Calculated properties

Task: estimate the r2SCAN+D3(BJ) result for CdSSe4 in Pmn21 (+1.6% uniaxial strain along [100], other dimensions held) (remark: doubtful).
Answer: effective mass of electrons 0.54 m_e

Q: What does DFT (PBEsol) give for LiInO2 in I41/amd?
A: The atomic volume is 10.9 A^3/atom.

Task: estimate the DFT-LDA result for NiPdOSe in Cm.
Answer: mass density 8.039 g cm⁻³, average nearest-neighbour interatomic distance 2.054 Å, lattice parameter along the a axis 5.289 Å, b lattice parameter 3.054 Å, c-axis lattice parameter 6.882 Å and angle β between the conventional lattice vectors a and c 104.8 deg

Q: What does DFT (PBEsol) give for Ta5NbC6 (tantalum niobium carbide) in #47 ((001)-plane biaxial strain: +1.5%, cell clamped out of plane)?
A: The calculated bandgap is 0.00 eV.

Task: estimate the DFT (PBEsol) result for ordered Hf0.75Zr0.25Mo2 in #160 ((0001)-plane biaxial strain: +1.6%).
Answer: DOS within ~0.4 eV of EF 0.604 states/eV per atom, elastic strain energy 8.249 meV atom⁻¹ and direction-averaged in-plane stress σip (positive for tension) 4.607 GPa

Q: What does DFT (PBEsol) give for zinc-blende CdSe in #216?
A: The Poisson's ratio from the Hill-averaged bulk and shear moduli is 0.367, the longitudinal wave velocity of the polycrystalline aggregate is 3.598 km/s, the polycrystalline transverse sound velocity is 1.649 km/s and the Debye characteristic temperature from elastic data is 181.7 K.
When CdSe (P63mc) is measured, the Poisson's ratio is 0.37, the longitudinal speed of sound is 3.57 km/s (single crystal, low temperature, resonant Brillouin scattering), the transverse speed of sound is 1.59 km/s and the Debye temperature is 181 K.

Q: What does PET-OMat-S+D3(BJ) (machine-learned potential) give for Al2SeS in Cm (remark: without LO-TO splitting)?
A: The highest Γ-point phonon frequency is 477 cm-1.

Q: What does DFT (PBEsol) give for NaBaGaF6 (sodium barium gallium fluoride) in #149?
A: The calculated bandgap is 5.92 eV.

Task: estimate the PET-OMat-S (machine-learned potential) result for NaLi2Sc3N3Cl3 in #8 ((010)-plane biaxial strain: +2.4%).
Answer: atomic volume 15.9 A^3/atom

Task: estimate the DFT-LDA result for ordered Hf0.5Zr0.5S2 in #115 (remark: without LO-TO splitting).
Answer: highest Γ-point phonon frequency 380 cm-1

Q: What does PBE+D4 give for ordered In0.25Ga0.5Al0.25Se in #156 ((0001)-plane biaxial strain: +1%)?
A: The effective mass of electrons is 0.11 m_e.

Q: What does DFT (PBEsol) give for intermetallic AgIn3 in #139 ((001)-plane biaxial strain: +1%)?
A: The atomic volume is 22.6 A^3/atom.

Task: estimate the DFT (PBEsol) result for a sheet of VTe2.
Answer: maximum site-projected spin moment 0.871 μB

Q: What does MACE-MPA-0 (machine-learned potential) give for ordered Mg0.5Zn0.5S0.5Se0.5 in #156?
A: The atomic volume is 23.5 A^3/atom.

Q: What does DFT (PBEsol) give for In3NAsSb in P3m1 (at 1.5 GPa)?
A: The atomic volume is 24.8 A^3/atom.

Task: estimate the r2SCAN meta-GGA result for LiInPI in #160 (remark: doubtful).
Answer: reciprocal of the direction-averaged inverse hole effective mass 0.400 m_e